{"formula": "CaIrPdSi2", "sg": "I-4m2", "xc": "DFT (r2SCAN)", "N_3d(E_F) of Ca in states/(eV·Ca atom)": 0.32, "N_5d(E_F) of Ir in states/(eV·Ir atom)": 0.80, "N_4d(E_F) of Pd in states/(eV·Pd atom)": 0.44, "N_3p(E_F) of Si in states/(eV·Si atom)": 0.39}
{"formula": "LaZnGa6", "sg": "P4/mmm", "xc": "DFT (r2SCAN)", "N_5d(E_F) of La in states/(eV·La atom)": 0.36, "N_4f(E_F) of La in states/(eV·La atom)": 0.19, "N_3d(E_F) of Zn in states/(eV·Zn atom)": 0.012, "N_4s(E_F) of Ga in states/(eV·Ga atom)": 0.068, "N_4p(E_F) of Ga in states/(eV·Ga atom)": 0.20}
{"formula": "LaPt3Sb", "sg": "I4mm", "xc": "DFT (r2SCAN)", "N_5d(E_F) of La in states/(eV·La atom)": 0.39, "N_4f(E_F) of La in states/(eV·La atom)": 0.096, "N_5d(E_F) of Pt in states/(eV·Pt atom)": 0.38, "N_5s(E_F) of Sb in states/(eV·Sb atom)": 0.040, "N_5p(E_F) of Sb in states/(eV·Sb atom)": 0.54}
{"formula": "Nb4InGaB2", "sg": "P-6m2", "xc": "DFT (r2SCAN)", "N_4d(E_F) of Nb in states/(eV·Nb atom)": 0.48, "N_5s(E_F) of In in states/(eV·In atom)": 0.006, "N_5p(E_F) of In in states/(eV·In atom)": 0.080, "N_4s(E_F) of Ga in states/(eV·Ga atom)": 0.006, "N_4p(E_F) of Ga in states/(eV·Ga atom)": 0.15, "N_2p(E_F) of B in states/(eV·B atom)": 0.026}
{"formula": "Y6NiGe2", "sg": "P-62m", "xc": "DFT (r2SCAN)", "N_4d(E_F) of Y in states/(eV·Y atom)": 0.82, "N_3d(E_F) of Ni in states/(eV·Ni atom)": 0.43, "N_4s(E_F) of Ge in states/(eV·Ge atom)": 0.023, "N_4p(E_F) of Ge in states/(eV·Ge atom)": 0.32}
{"formula": "LaRuGa", "sg": "P4/nmm", "xc": "DFT (r2SCAN)", "N_5d(E_F) of La in states/(eV·La atom)": 0.49, "N_4f(E_F) of La in states/(eV·La atom)": 0.047, "N_4d(E_F) of Ru in states/(eV·Ru atom)": 0.21, "N_4s(E_F) of Ga in states/(eV·Ga atom)": 0.012, "N_4p(E_F) of Ga in states/(eV·Ga atom)": 0.22}
{"formula": "Pt4ZnSi3", "sg": "Pm", "xc": "DFT (r2SCAN)", "N_5d(E_F) of Pt in states/(eV·Pt atom)": 0.18, "N_3d(E_F) of Zn in states/(eV·Zn atom)": 0.005, "N_3p(E_F) of Si in states/(eV·Si atom)": 0.17}
{"formula": "MgIn5", "sg": "P-6m2", "xc": "DFT (r2SCAN)", "N_5s(E_F) of In in states/(eV·In atom)": 0.13, "N_5p(E_F) of In in states/(eV·In atom)": 0.34}
{"formula": "NiZr4S8", "sg": "C2/m", "xc": "DFT (r2SCAN)", "N_3d(E_F) of Ni in states/(eV·Ni atom)": 1.12, "N_4d(E_F) of Zr in states/(eV·Zr atom)": 0.50, "N_3p(E_F) of S in states/(eV·S atom)": 0.079}
{"formula": "Sr4Ru3O12", "sg": "Pmn21", "xc": "DFT (r2SCAN)", "N_4d(E_F) of Sr in states/(eV·Sr atom)": 0.040, "N_4d(E_F) of Ru in states/(eV·Ru atom)": 0.73, "N_2p(E_F) of O in states/(eV·O atom)": 0.24}
{"formula": "HfNiCu", "sg": "Cmcm", "xc": "DFT (r2SCAN)", "N_5d(E_F) of Hf in states/(eV·Hf atom)": 0.61, "N_3d(E_F) of Ni in states/(eV·Ni atom)": 0.28, "N_3d(E_F) of Cu in states/(eV·Cu atom)": 0.12}
{"formula": "CaIn2Ge2", "sg": "P-3m1", "xc": "DFT (r2SCAN)", "N_3d(E_F) of Ca in states/(eV·Ca atom)": 0.042, "N_5s(E_F) of In in states/(eV·In atom)": 0.042, "N_5p(E_F) of In in states/(eV·In atom)": 0.032, "N_4s(E_F) of Ge in states/(eV·Ge atom)": 0.013, "N_4p(E_F) of Ge in states/(eV·Ge atom)": 0.10}
{"formula": "Mg2IrIn", "sg": "I-4m2", "xc": "DFT (r2SCAN)", "N_5d(E_F) of Ir in states/(eV·Ir atom)": 0.52, "N_5s(E_F) of In in states/(eV·In atom)": 0.056, "N_5p(E_F) of In in states/(eV·In atom)": 0.45}
{"formula": "Zr2Co3Ga4", "sg": "Fmmm", "xc": "DFT (r2SCAN)", "N_4d(E_F) of Zr in states/(eV·Zr atom)": 0.65, "N_3d(E_F) of Co in states/(eV·Co atom)": 0.87, "N_4s(E_F) of Ga in states/(eV·Ga atom)": 0.041, "N_4p(E_F) of Ga in states/(eV·Ga atom)": 0.26}
{"formula": "YCuGa2", "sg": "R-3m", "xc": "DFT (r2SCAN)", "N_4d(E_F) of Y in states/(eV·Y atom)": 0.61, "N_3d(E_F) of Cu in states/(eV·Cu atom)": 0.092, "N_4s(E_F) of Ga in states/(eV·Ga atom)": 0.019, "N_4p(E_F) of Ga in states/(eV·Ga atom)": 0.27}
{"formula": "La3Ru4P4", "sg": "Immm", "xc": "DFT (r2SCAN)", "N_5d(E_F) of La in states/(eV·La atom)": 0.54, "N_4f(E_F) of La in states/(eV·La atom)": 0.11, "N_4d(E_F) of Ru in states/(eV·Ru atom)": 0.85, "N_3p(E_F) of P in states/(eV·P atom)": 0.34}